Calculated properties

otherwise clean Si(001)-(2×1) with all first-layer atoms being Ge, reaction In(CH3)2* → InCH3* + CH3* (decomposition of an adsorbed fragment; the group's CH3 moves to a surface Ge atom that is three or more bonds from its site, and its In atom bonds to a surface Ge atom that is two bonds from its site) at the two atoms of one dimer (Ge-In(CH3)2 and Ge-CH3), 2.36 nm² surface cell by transition-state theory on r2SCAN+rVV10 (remark: this method missed its lab check on barriers; a state with two lone dangling bonds may have a lower, spin-polarized form) => common logarithm of the reaction rate constant over the barrier (s⁻¹) at T = 400 °C 11.7, common logarithm of the reaction rate constant over the barrier (s⁻¹) at T = 600 °C 11.9, common logarithm of the reaction rate constant over the barrier (s⁻¹) at T = 800 °C 12.0, common logarithm of the reaction rate constant over the barrier (s⁻¹) at T = 1000 °C 12.1
Ag (Fm$\bar{3}$m), (111) ISF by r2SCAN meta-GGA => planar fault energy 18.7 mJ/m², unrelaxed fault energy 19.1 mJ/m²